First-principles data

PBE run on monoclinic TbNi2Sn2 in No. 11 finished: volume = 19.6 Å³/atom
r2SCAN+U run on orthorhombic Li4TiF7 in No. 44 finished: volume = 12.1 Å³/atom
r²SCAN run on tetragonal LiFe4Al8 in No. 139 finished: formation energy = -0.23 eV/atom
r²SCAN run on BeAl2SiP4 in Pc finished: density = 2.40 g/cm³, energy above competing phases = 24 meV/atom, cohesive energy = 4.22 eV/atom